Calculated properties

HSE06 predicts that beryllium aluminum nitride (Be3AlN3) (R3m, rhombohedral) has a calculated bandgap energy of 5.36 eV. HSE06 predicts that K3Sr16Sm5As2S22 (Cm, monoclinic) (remark: 4f levels left out) has a calculated bandgap energy of 2.17 eV. G0W0 with spin-orbit coupling gives LaAgOTe (P4/nmm, tetragonal) a calculated bandgap energy of 2.46 eV. r2SCAN predicts that RbBa2IO6 (R-3, rhombohedral) has a calculated bandgap energy of 3.54 eV. HSE06 predicts that magnesium zinc tin nitride (Mg47Zn6SnN36) (Cm, monoclinic) has a calculated bandgap energy of 1.05 eV. HSE06+D3 gives copper(I) iodide (CuI) (Cmcm, orthorhombic) a calculated bandgap energy of 2.97 eV. In experiments on CuI (γ, F-43m), the band gap is 3.1 eV (direct). r2SCAN+U predicts that BaCoGeO4 (P6_3, hexagonal) has a calculated bandgap energy of 2.99 eV. HSE06+D3 predicts that Cs2Li5SbTe2 (I4/mmm) has a calculated bandgap energy of 1.94 eV.